DFT results

Mg2TaN3 in C2/c, monoclinic / r²SCAN / E_form -1.31 eV atom⁻¹
Co2Be3Si in P4mm, tetragonal, (1 1 0) surface / r²SCAN / workfunction 4.99 eV